Simulation summary

At the r2SCAN+rVV10 level, a Cr interstitial (Cr_i) in rhombohedral Bi2Te3 shows a distance from the Cr atom to its nearest neighbour, Te (charge +3) of 2.81 Å, a distance from the Cr atom to its nearest neighbour, Te (charge +2) of 2.83 Å and a distance from the Cr atom to its nearest neighbour, Te (charge +1) of 2.88 Å.
At the hybrid DFT (HSE06) level, Cr substituting for Mo in free-standing monolayer 2H-MoTe2 (remark: such sites, shapes and spins missed their lab check) shows a distance from the Cr atom to its nearest neighbour, Te (charge +1) of 2.68 Å, a Bader charge of the Cr atom (charge +1) of 0.83 e, a distance from the Cr atom to its nearest neighbour, Te (charge 0) of 2.69 Å, a Bader charge of the Cr atom (charge 0) of 0.85 e, a distance from the Cr atom to its nearest neighbour, Te (charge -1) of 2.65 Å and a Bader charge of the Cr atom (charge -1) of 0.86 e.
According to r2SCAN+rVV10, Cr on As's site in alpha-As2Te3 [C2/m] (on the 4i site with 6 Te neighbours at a mean 2.87 Å) has a distance from the Cr atom to its nearest neighbour, Te (charge 0) of 2.70 Å and a displacement of the Cr atom from the lattice site (charge 0) of 0.12 Å.